{"compound": "triclinic Sn3Ge4", "space_group": "P1", "method": "r2SCAN+rVV10", "density of electronic states g(E) within roughly 0.4 eV on either side of the Fermi level [states/eV per atom]": 0.079}
{"compound": "hexagonal Ga3RhCa3Ge2", "space_group": "P-62m", "system": "neutral Ga vacancy, 27 atoms per supercell", "method": "DFT-r2SCAN", "density of electronic states g(E) within roughly 0.4 eV on either side of the Fermi level [states/eV per atom]": 0.411}
{"compound": "Ti4SbN2S", "space_group": "P-6m2", "method": "DFT (LDA)", "density of electronic states g(E) within roughly 0.4 eV on either side of the Fermi level [states/eV per atom]": 0.494}
{"compound": "TaTi2Si3", "space_group": "P2/m", "method": "DFT-PBEsol", "density of electronic states g(E) within roughly 0.4 eV on either side of the Fermi level [states/eV per atom]": 0.579}